Within r²SCAN, an In atom (bonded to 6 O; 3.82 Å from the defect) at an O vacancy (charge 0; the missing O was bonded to 1 In and 2 Zn; nearest metals Zn at 1.6 Å, Zn at 1.6 Å, In at 1.8 Å, In at 3.1 Å and In at 3.6 Å) in amorphous oxide of In and Zn in the atomic ratio 5:1 (remark: such values missed their lab check, which had only other elements; a learned potential made the glass) is found to have a QCC C_Q for In-115 of -231 MHz and an asymmetry parameter of the nuclear quadrupole interaction of 0.83.

Within LAK on r2SCAN geometries, an In atom (bonded to 6 O at 2.12 to 2.31 Å) in amorphous multicomponent oxide with In, Ga and Zn cations in a mole ratio of 2:1:2 (defect-free, melt-quenched sample 6) (remark: such values missed their lab check, which had only other elements; a learned potential made the glass) is found to have a QCC C_Q for In-115 of -95 MHz.

Within LAK on r2SCAN geometries, an In atom (bonded to 5 O at 2.00 to 2.18 Å) (the lower in coupling of 2 such) in amorphous oxide of In and Ga in the atomic ratio 2:1 (defect-free, melt-quenched sample 8) (remark: such values missed their lab check, which had only other elements; a learned potential made the glass) is found to have a QCC C_Q for In-115 of 139 MHz.

Within r2SCAN with semicore states, an In atom (bonded to 4 O at 2.04 to 2.17 Å) in amorphous multicomponent oxide with In, Ga and Zn cations in a mole ratio of 2:3:1 (defect-free, melt-quenched sample 3) (remark: such values missed their lab check, which had only other elements; a learned potential made the glass) is found to have a QCC C_Q for In-115 of -405 MHz.

Within r²SCAN, an In atom (bonded to 5 O; 3.70 Å from the defect) at interstitial H (charge -1; as H on metal; nearest metals Zn at 1.7 Å, Zn at 1.8 Å, Zn at 1.9 Å, Ga at 3.5 Å and In at 3.5 Å) in amorphous multicomponent oxide with In, Ga and Zn cations in a mole ratio of 2:1:3 (remark: such values missed their lab check, which had only other elements; a learned potential made the glass; usually not the lowest form at this charge; includes a lasting rearrangement of the glass) is found to have a QCC C_Q for In-115 of 302 MHz and an asymmetry parameter of the nuclear quadrupole interaction of 0.79.

An In atom (bonded to 5 O at 2.08 to 2.36 Å) in amorphous multicomponent oxide with In, Ga and Zn cations in a mole ratio of 1:3:6 (defect-free, melt-quenched sample 6) was studied in LAK on r2SCAN geometries (remark: such values missed their lab check, which had only other elements; a learned potential made the glass), where its QCC C_Q for In-115 equals 281 MHz.

Within LAK on r2SCAN geometries, an In atom (bonded to 5 O at 2.10 to 2.30 Å) in amorphous oxide of In and Ga in the atomic ratio 1:1 (defect-free, melt-quenched sample 5) (remark: such values missed their lab check, which had only other elements; a learned potential made the glass) is found to have a QCC C_Q for In-115 of 150 MHz.

Within LAK on r2SCAN geometries, an In atom (bonded to 5 O; 2.75 Å from the defect) at an O vacancy (charge +2; the missing O was bonded to 1 In and 3 Zn; nearest metals Zn at 2.5 Å, In at 2.8 Å, Zn at 2.9 Å, Zn at 3.0 Å and Zn at 3.1 Å) in amorphous oxide of In and Zn in the atomic ratio 1:2 (remark: such values missed their lab check, which had only other elements; a learned potential made the glass; the sign means little, as η is near 1) is found to have a QCC C_Q for In-115 of 188 MHz.

Within r²SCAN, an In atom (bonded to 5 O and 1 H; to 6 O without the defect; 2.21 Å from the defect) at an O vacancy holding one H (charge +1; as H on metal; the missing O was bonded to 2 In and 2 Zn; nearest metals Zn at 1.9 Å, In at 2.2 Å, In at 2.4 Å, Zn at 2.7 Å and Zn at 3.6 Å) in amorphous In-Zn oxide (In:Zn = 1:5) (remark: such values missed their lab check, which had only other elements; a learned potential made the glass) is found to have a QCC C_Q for In-115 of -298 MHz and an asymmetry parameter of the nuclear quadrupole interaction of 0.77.

An In atom (bonded to 6 O at 2.11 to 2.23 Å) in amorphous oxide of In and Ga in the atomic ratio 1:5 (defect-free, melt-quenched sample 3) was studied in LAK on r2SCAN geometries (remark: such values missed their lab check, which had only other elements; a learned potential made the glass), where its QCC C_Q for In-115 equals -70 MHz.

An In atom (bonded to 6 O at 2.09 to 2.33 Å) in amorphous InGaZnO4 cooled from the melt at 3 K/ps (defect-free, melt-quenched sample 6) was studied in r2SCAN with semicore states (remark: such values missed their lab check, which had only other elements; a learned potential made the glass), where its QCC C_Q for In-115 equals 227 MHz.

An In atom (bonded to 6 O; 3.65 Å from the defect) at an O vacancy (charge 0; the missing O was bonded to 2 Ga and 1 Zn; nearest metals Ga at 1.5 Å, Ga at 1.5 Å, Zn at 2.0 Å, Ga at 2.9 Å and Zn at 3.5 Å) in amorphous multicomponent oxide with In, Ga and Zn cations in a mole ratio of 1:3:2 was studied in LAK on r2SCAN geometries (remark: such values missed their lab check, which had only other elements; a learned potential made the glass), where its QCC C_Q for In-115 equals 114 MHz.